Computed values

- Al-site Mn at the [001] symmetric tilt Σ5 (310) boundary in the L1₂ intermetallic Al3Sc, 1 solute atom per 1.06 nm²: RPBE (remark: not checked against measurements) energy of the solute at its most stable segregation site minus that on a substitutional site in bulk Al3Sc -1.10 eV